Simulation summary

Calculations on the reaction CoCp(CO)2 → Co(C5H5)(CO)* + CO (CoCp(CO)2 = dicarbonyl(cyclopentadienyl)cobalt) on a-HfO2 with an OH site density of 6.7 sites/nm² (A = 1.19 nm², P = 10 Pa) with transition-state theory on rev-vdW-DF2//r2SCAN+rVV10 (remark: this method missed its lab check on sticking probabilities; a higher saddle may lie on the way; one patch of a glass that a learned potential made; other bonds change too; the saddle may be that of another motion) yield a log10(net TOF / s⁻¹) at 150 °C, without competing reactions of -12.1, a log10(net TOF / s⁻¹) at 250 °C, without competing reactions of -10.0, a log10(net TOF / s⁻¹) at 350 °C, without competing reactions of -8.5 and a log10(net TOF / s⁻¹) at 450 °C, without competing reactions of -7.4.